wurtzite GaN in P63mc, Ca on Ga's site next to interstitial F, charge -1, C1 symmetry
functional: HSE06 at r2SCAN's lattice
shortest F–Ga bond length at the defect: 2.011 angstrom